Calculated properties

zinc-blende GaP (space group F-43m), Mg on Ga's site next to Zn on Ga's site, charge -1, spin 1/2, about Cs symmetry, nucleus: P with 4 Ga at 2.36 to 2.37 Å, 7.54 Å from the atom with the most spin / r2SCAN on HSE06 geometries (remark: probably depends on the cell's size; the isotropic part lacks core polarization) / isotropic ³¹P hyperfine coupling a: 20.7 MHz / axial ³¹P hyperfine coupling b (A∥ = a + 2b): 12.4 MHz
monoclinic HfO$_{2}$, C substituting for O neighboring a vacancy on the O sublattice (CO–VO), 4-fold Hf-coordinated O site (mean distance 2.20 Å) and 3-fold Hf-coordinated O site (mean distance 2.08 Å), total magnetic moment 1 μB for q = +3 and 0 μB for q = +2, metastable configuration for q = +3 / DD-r2SCAN (remark: it has rearranged away from the named sites; one charge is never the lowest (negative U); such barriers missed their lab check, and real ones can be far lower) / classical capture barrier from the configuration-coordinate curves (electron capture at charge +3): 2.41 eV / Marcus capture barrier (electron capture at charge +3): 2.14 eV